First-principles data

Compound  Case  Method  Highest spin population (Hirshfeld) on one monatomic H ligand of the Al center  Hirshfeld spin population of the coordinated phosphine
gaseous AlH3(PH3)⁺  doublet, cation of: trihydrido(phosphine)aluminium  ωB97X-D3(BJ)  0.29  0.04